HSE06 hybrid DFT predicts that MgBaSeSO8 (R3, No. 146) has an electron effective mass m* of 0.63 m_0. r2SCAN+D3(BJ) gives a sheet of WSSe (Pmma) (2 layers) an electron effective mass m* of 0.42 m_0. DFT-LDA gives NiHfGe (F-43m, No. 216) an electron effective mass m* of 0.60 m_0. DFT (PBEsol) gives KAg3ZrS4 (P-43m) an electron effective mass m* of 0.31 m_0. DFT (PBEsol) predicts that In2Rb2SeS3 (Pm, No. 6) has an electron effective mass m* of 0.18 m_0. SCAN+rVV10 gives Zn2KRbP2 (P-3m1, No. 164) an electron effective mass m* of 0.17 m_0. r2SCAN+D3(BJ) predicts that a sheet of MgCd2Cl6 (C2/m) (2 layers) has an electron effective mass m* of 0.46 m_0. r2SCAN meta-GGA predicts that La4Se3S5 (P1) has an electron effective mass m* of 0.42 m_0. HISS gives AuYO2 (R-3m, No. 166) an electron effective mass m* of 0.38 m_0. DFT-LDA predicts that TaRbCs2S2Se2 (Fmm2, No. 42) has an electron effective mass m* of 0.85 m_0. PBEsol+D3(BJ) predicts that an isolated sheet of Ga3InSe4 (P2/m, No. 10) (2L) has an electron effective mass m* of 0.14 m_0. r2SCAN+rVV10 predicts that BiAgBaTe3 (P21/m, No. 11) has an electron effective mass m* of 0.24 m_0.